First-principles data

| compound | symmetry | system | theory | remark | result |
|---|---|---|---|---|---|
| LiFeAs(100) slab | P4/nmm, no. 129 | 7.6 Å thin film | GGA-PBEsol | - | magnetization M 0.54 μB per atom |
| ordered LiTa₀.₅Nb₀.₅O₃ | R3, no. 146 | rhenium dopant on a tantalum site, 1 in every 4 substituted | WC | - | net spin magnetization integrated over the cell 2 μ_B; largest single-site spin moment (m_max) 1.150 μ_B |
| ordered W₀.₅Mo₀.₅SSe | Cm, no. 8 | nanosheet, layer count 2 | PBE+D3(BJ) | doubtful | ionization potential (IP) 4.40 eV |
| 2H-WSSe | P63mc | sheet, 2 layers | r2SCAN+D3(BJ) | - | harmonic average of the effective mass of holes over crystal directions 1.151 m_e |
| HfSSe | P3m1, no. 156 | nanosheet, layer count 4 | LDA | doubtful | ionization potential (IP) 5.83 eV |
| FeCoNi2 | Pmmm | - | EAM (force field) | - | cell volume per atom 11.1 Å^3/atom |
| ZrTiH2 | P-4m2 | neutral Zr vacancy, 32-atom cell | LDA | - | electronic DOS in a window of about ±0.4 eV centered on the Fermi energy 0.684 states/eV per atom |
| In₂Ga₄P₃As₃ | Cm, no. 8 | - | PET-OMat-S (machine-learned potential) | - | E_form -0.31 eV per atom |